DFT results

r2SCAN predicts that Au₂MoNi (P4mm) has a 4d-projected electron count per Mo site in the occupied bands of 5.3, an occupied Mo 4d band center relative to the Fermi level of -2.70 eV, a 3d-projected electron count per Ni site in the occupied bands of 8.8, an occupied Ni 3d band center relative to the Fermi level of -1.96 eV, a 5d-projected electron count per Au site in the occupied bands of 9.7 and an occupied Au 5d band center relative to the Fermi level of -4.78 eV.